Calculated properties

HSE06 with spin–orbit coupling run on In2SiS3 in P-1, holes in the valence band finished: largest ratio of power factor to scattering time at room temperature = 5.1 ×10¹⁰ W/(m K² s), largest ratio of power factor to scattering time at 600 K = 12 ×10¹⁰ W/(m K² s), largest ratio of power factor to scattering time at 900 K = 19 ×10¹⁰ W/(m K² s)
r²SCAN run on ZrCaSi2O7 in C2 finished: n for E ∥ (θ = 17° from z, φ = 180° from x) = 1.753, refractive index nb (E ∥ b) = 1.790, n for E ∥ (θ = 73° from z, φ = 0° from x) = 1.799; vs observed: refractive index = 1.736 (gittinsite, at 589 nm)